First-principles data

r2SCAN meta-GGA predicts that an O atom (bonded to 2 In, 1 Ga and 1 Zn; 2.75 Å from the defect) at an O vacancy holding two H (charge 0; as two H on metals; the missing O was bonded to 2 Ga and 1 Zn; nearest metals Ga at 1.9 Å, Zn at 2.1 Å, Ga at 2.5 Å, Ga at 3.1 Å and Zn at 3.4 Å) in InGaZnO4 with an amorphous structure (remark: such values missed their lab check; a learned potential made the glass) has a ¹⁷O quadrupole coupling constant (C_Q) of -2.57 MHz and an asymmetry parameter η of the electric field gradient tensor of 0.53.